Simulation summary

Formula & Space group & Functional & ⟨ε$_2$^inter⟩ (800–2500 nm) \\
\hline
Pd4Au5Zn2 & P2/m & DFT-r2SCAN & 23 \\